At the r²SCAN+D3(BJ) level, C6H3I2NTe3 (space group P-1) shows a formation energy of 0.26 eV per atom.
At the SevenNet-0 (machine-learned potential) level, Cu3ScO6 (space group Cmmm, orthorhombic) (uniaxial strain ∥ [010]: -0.5%) shows a strain energy E_s of 0.150 meV atom⁻¹ and a uniaxial stress (tension positive) of -0.915 GPa.
According to DFT-HSE06, Sr4P2ClI (space group R-3m, rhombohedral) (fixed Ca4P2ClI cell) has a calculated band gap of 1.73 eV.
At the DFT-PBEsol level, RhIr3Nb4 (space group Pmmm, orthorhombic) shows an atomic volume of 15.5 Å3/atom.